Computed values

Q: What does DFT-r2SCAN give for a neutral aluminum-site vacancy in D019 trinickel aluminide (24-atom supercell)?
A: The mean outward relaxation of the nearest neighbours around the defect is -0.035 Å and the max. displacement of host atoms is 0.038 Å.

Q: What does DFT-PBEsol give for rhenium incorporated on the magnesium sublattice in chalcopyrite magnesium silicon arsenide (1/16 substitution)?
A: The substitution energy is 4.16 eV.

Task: estimate the r2SCAN+D3(BJ) result for a 2D slab of monoclinic ScTaS4 (space group No. 10) (1L).
Answer: electron affinity 5.95 eV

Task: estimate the MACE-MPA-0 (machine-learned potential) result for Ru3PtGeSi3 (space group P4mm).
Answer: formation energy from the elements -0.41 eV/atom

Q: What does DFT-r2SCAN give for a neutral vanadium-site vacancy (next to 6 Mo, 4 Nb and 4 V) in monoclinic Nb2V5Mo5 (space group No. 12) (36-atom supercell)?
A: The mean outward relaxation of the nearest neighbours around the defect is -0.010 Å and the max. displacement of host atoms is 0.045 Å.

Task: estimate the r2SCAN+D3(BJ)-ATM result for silver incorporated on the palladium sublattice (11-fold site) in tetragonal VPd5As (space group No. 123) (1/20 substitution).
Answer: electronic density of states near the Fermi level (within about 0.4 eV) 0.524 states/eV per atom, spin polarization ratio near the Fermi energy 53.65 %, total spin moment ms of the cell 8.935 Bohr magnetons and maximum atom-resolved spin moment 2.171 Bohr magnetons

Task: estimate the DFT (LDA) result for Pb substituting for In (site 1 of 5) in In5Ga3Te2Se6 (space group P1) (1 in 10).
Answer: theoretical energy of the lowest unoccupied state relative to the highest occupied state 0.000 eV

Q: What does HISS give for a 2D slab of rhombohedral Ta2W2O11 (space group No. 166) (2-layer)?
A: The electron affinity is 5.66 eV.

Task: estimate the SOGGA result for a (100)-oriented slab of Zr4N5 (about 11 Å thick, with oxygen in place of the outermost nitrogen).
Answer: electronic density of states near the Fermi level (within about 0.2 eV) 0.216 states/eV per atom

Q: What does DFT-HSE06 give for a neutral phosphorus-site vacancy (site 1 of 2) in orthorhombic Ga5AlP2As4 (space group No. 25) (24-atom simulation cell, with respect to the elemental phases) (remark: doubtful: it includes the strain energy of another functional's geometry)?
A: The E_f is 3.33 eV.

Q: What does DFT-PBEsol give for orthorhombic FeCu3PtPd4 (space group No. 42)?
A: The atomic volume is 13.3 Å³ per atom.

Task: estimate the DFT-HSE06 result for cubic MgHfNiZn (space group No. 216).
Answer: electronic density of states near the Fermi level (within about 0.4 eV) 0.414 states/eV per atom

Q: What does DFT-r2SCAN give for a neutral zinc-site vacancy (next to 2 Sc, 4 Y and 8 Zn) in tetragonal YScZn6 (space group No. 123) (32-atom supercell)?
A: The mean outward relaxation of the nearest neighbours around the defect is -0.018 Å and the max. displacement of host atoms is 0.111 Å.

Task: estimate the DFT-r2SCAN result for the (100) surface plane of orthorhombic VPtB (space group No. 63) (9.3 Å thick layer).
Answer: electronic density of states near the Fermi level (within about 0.2 eV) 0.658 states/eV per atom

Q: What does GAM give for Ca4Po3Te (space group Pm-3m)?
A: The mean electronic dielectric constant ε∞ is 7.464, the orientationally averaged refractive index in the long-wavelength limit is 2.732 and the ne − no is 0.000.

Q: What does optB88-vdW give for a (110)-oriented slab of SrLa4Ag5 (about 8 Å thick, with gold in place of the outermost silver)?
A: The theoretical bandgap is 0.00 eV.

Task: estimate the DFT-HSE06 result for orthorhombic TaVGe (space group No. 62).
Answer: theoretical bandgap 0.00 eV

Task: estimate the PET-OMAD-S (machine-learned potential) result for Y3Au2Zn (space group P4/mmm).
Answer: B0 77 GPa

Task: estimate the DFT-HSE06 result for the (100) surface plane of tetragonal Ta7Mo (space group No. 139) (6.9 Å thick layer) (remark: doubtful: it includes the strain energy of another functional's geometry).
Answer: surface formation energy 2.70 J m⁻²

Q: What does DFT-HSE06 give for the (001) surface plane of monoclinic NiV2S4 (space group No. 12) (15.6 Å thick layer)?
A: The work function is 5.38 eV.

Task: estimate the DFT-r2SCAN result for palladium incorporated on the cobalt sublattice (next to 8 Si) in tetragonal VCo3Si5 (space group No. 119) (1/12 substitution).
Answer: length of lattice vector a 3.782 Å, lattice constant c 16.33 Å, doped-site bond distance d_avg, averaged over the 8 nearest neighbours 2.475 Å and volume change per atom 1.791 %

Task: estimate the r2SCAN+D3(BJ)-ATM result for the (101) surface plane of tetragonal CsRu2As2 (space group No. 139) (3.9 Å thick layer).
Answer: surface formation energy 1.22 J m⁻²

Q: What does DFT-r2SCAN give for tetragonal Co4Ru3Ni (space group No. 115) (remark: doubtful)?
A: The atomic volume is 12.0 Å³ per atom.

Task: estimate the DFT-r2SCAN result for germanium incorporated on the indium sublattice in chalcopyrite silver indium sulfide (1/8 substitution).
Answer: length of lattice vector a 5.887 Å, lattice constant c 11.29 Å, doped-site bond distance d_avg, averaged over the 4 nearest neighbours 2.384 Å and volume change per atom -0.638 %